Within DFT (r2SCAN), the Al_Zr-Sc_Hf complex in ordered Hf0.5Zr0.5O2 in Pc (ordered alloy phase) (remark: the host may rearrange around Al_Zr–Sc_Hf(0); Al_Zr–Sc_Hf can rearrange into a lower defect) is found to have a charge-state transition level (2-/0) referenced to the VBM of 0.63 eV.
Within hybrid DFT (HSE06), interstitial Se in SiSe2 in P21/c is found to have a charge-state transition level (+/2+) referenced to the VBM of 0.00 eV, a charge-state transition level (+/2+) under the CBM of 3.08 eV, a charge-state transition level (0/+) referenced to the VBM of 0.22 eV, a charge-state transition level (0/+) under the CBM of 2.86 eV, a charge-state transition level (-/0) referenced to the VBM of 2.86 eV and a charge-state transition level (-/0) under the CBM of 0.22 eV.
Si on Be's site in Be2GeSiAs4 in I-4 (site 2a at 0 0 0) was studied in r²SCAN with HSE06 band edges (remark: further charges may be stable), where its charge-state transition level (+/2+) referenced to the VBM equals 1.13 eV, its charge-state transition level (+/2+) under the CBM equals 0.13 eV, its charge-state transition level (0/+) referenced to the VBM equals 1.22 eV and its charge-state transition level (0/+) under the CBM equals 0.03 eV.
Within hybrid DFT (HSE06), the ordered CdSe0.5S0.5 (001) surface in I-42d (top layer half a layer of Cd, then SeS, from the bulk band edges) is found to have an EA of 4.25 eV.